DFT results

## CuGaSSe (Pmm2), +2% biaxial strain in the (001) plane
PET-OMAD-S+D3(BJ) (machine-learned potential) results
energy relative to the unstrained cell: 3.978 meV/atom
mean in-plane stress, positive in tension: 1.585 GPa

## orthorhombic Ge1 Ni2 Si1 (Pmc2$_1$, #26), +3% biaxial (001) strain at constant perpendicular cell length
GGA-PBE results
remark: doubtful: it includes the strain energy of another functional's geometry
energy relative to the unstrained cell: -9.457 meV/atom

## rhombohedral N8 Pb1 Si5 (R$\bar{3}$m, #166), biaxially strained by +1.5% in the (0001) plane
GGA-PBE results
energy relative to the unstrained cell: 7.615 meV/atom
mean in-plane stress, positive in tension: 8.377 GPa

## Ti3Al5 (Pmmm), +3% biaxial strain in the (001) plane, other dimensions held
MACE-MPA-0 (machine-learned potential) results
energy relative to the unstrained cell: 22.98 meV/atom
mean in-plane stress, positive in tension: 7.079 GPa

## WTiO4 (Cmmm), +3% uniaxial strain along [100]
PET-OMAD-S (machine-learned potential) results
energy relative to the unstrained cell: 14.51 meV/atom
uniaxial stress, positive in tension: 14.27 GPa

## C (Fd-3m), -3% uniaxial strain along [001], other dimensions held
GGA-PBE results
energy relative to the unstrained cell: 17.87 meV/atom
uniaxial stress, positive in tension: -32.82 GPa

## HgZnSe2 (P3m1), -0.5% biaxial strain in the (0001) plane
GGA-PBEsol results
energy relative to the unstrained cell: 0.429 meV/atom
mean in-plane stress, positive in tension: -0.460 GPa

## Sn3Se5S, sheet, +1% biaxial strain in its plane
PET-OMAD-S (machine-learned potential) results
energy relative to the unstrained cell: 1.950 meV/atom
mean in-plane stress, positive in tension: 0.739 N/m

## tetragonal Hg1 I4 Mg1 (P$\bar{4}$m2, #115), biaxially strained by +1.5% in the (001) plane
PBE+D3(BJ) results
energy relative to the unstrained cell: 1.087 meV/atom
mean in-plane stress, positive in tension: 0.289 GPa

## trigonal Mo1 N2 W1 (P$\bar{3}$m1, #164), +1% biaxial (0001) strain at constant perpendicular cell length
MACE-MPA-0 (machine-learned potential) results
energy relative to the unstrained cell: 6.312 meV/atom
mean in-plane stress, positive in tension: 9.779 GPa

## rhombohedral Al2 Ga2 In1 N5 (R3m, #160), biaxially strained by -1.6% in the (11$\bar{2}$0) plane
PET-OMat-S (machine-learned potential) results
energy relative to the unstrained cell: 7.333 meV/atom
mean in-plane stress, positive in tension: -6.083 GPa

## orthorhombic Ba1 O6 Pb1 Zr2 (Pmm2, #25), biaxially strained by +2% in the (001) plane
PET-MAD-S 1.6 (machine-learned potential) results
energy relative to the unstrained cell: 10.12 meV/atom
mean in-plane stress, positive in tension: 5.361 GPa